DFT results

Within PBEsol, Mo2RhAg (Pmmm) is found to have a DOS within ~0.2 eV of EF of 0.779 states/eV per atom, a mean Fermi speed of 3.960 10⁵ m/s, a Hill-averaged shear modulus GH of 110.7 GPa, an aggregate Young's modulus Y (VRH) of 287.4 GPa, a Poisson's ratio (Hill) of 0.297 and a vL (polycrystal) of 5.862 km s⁻¹.
AlNb2N (R-3m) was studied in HSE06, where its DOS within ~0.2 eV of EF equals 0.511 states/eV per atom, its mean Fermi speed equals 3.463 10⁵ m/s, its c11 equals 309.4 GPa, its c12 equals 164.3 GPa, its c13 equals 127.0 GPa and its c33 equals 376.4 GPa.
Within LDA, Ti2SiGe (Cmmm) is found to have a DOS within ~0.2 eV of EF of 0.608 states/eV per atom and a mean Fermi speed of 3.482 10⁵ m/s.
Al2Co2Ti (I4/mmm) (at p = 4 GPa) was studied in r2SCAN-L, where its DOS within ~0.2 eV of EF equals 0.764 states/eV per atom, its spin polarization near the Fermi level equals -21.21 % and its largest atomic spin magnetic moment equals 1.369 Bohr magnetons.
TiNiGa (P-62m) (+1% biaxial strain in the (10-10) plane) was studied in TASK, where its DOS within ~0.2 eV of EF equals 0.528 states/eV per atom.
Within HSE06, Y3HfZn4 (P4/mmm) (on the lattice of Sc3HfZn4) is found to have a DOS within ~0.2 eV of EF of 0.615 states/eV per atom.
Within WC, Cu4RbS3 (P4/mmm) is found to have a DOS within ~0.2 eV of EF of 0.501 states/eV per atom.
CuRu4Nb3 (I4/mmm) was studied in HISS, where its DOS within ~0.2 eV of EF equals 0.149 states/eV per atom.
GeSbTe3 (R3m) was studied in HSE03+SOC, where its DOS within ~0.2 eV of EF equals 0.657 states/eV per atom.
Within WC, ZrNbCSi (P-3m1) (on the lattice of ZrNbCGe) is found to have a DOS within ~0.2 eV of EF of 0.406 states/eV per atom.
Pb3Ge3Si2 (Pmm2) (lattice parameters set to Sn3Ge3Si2 values) was studied in r²SCAN, where its DOS within ~0.2 eV of EF equals 0.140 states/eV per atom.
Ra2LaMoO6 (Fm-3m) (-1% biaxial strain in the (001) plane) was studied in PBEsol, where its DOS within ~0.2 eV of EF equals 0.367 states/eV per atom, its strain energy equals 3.047 meV per atom and its ⟨σ∥⟩ (tension positive) equals -3.113 GPa.
Within r2SCAN+D3(BJ), WTaS3Se (P3m1) is found to have a DOS within ~0.2 eV of EF of 0.406 states/eV per atom.
Within PBEsol, CaGe (Cmcm) is found to have a DOS within ~0.2 eV of EF of 0.459 states/eV per atom.
Within WC, PdBaTe2 (I-4m2) is found to have a DOS within ~0.2 eV of EF of 0.421 states/eV per atom and a mean Fermi speed of 4.761 10⁵ m/s.
Within HISS, Co4IrSc (F-43m) is found to have a DOS within ~0.2 eV of EF of 0.583 states/eV per atom, a spin polarization near the Fermi level of -60.11 % and a largest atomic spin magnetic moment of 2.050 Bohr magnetons.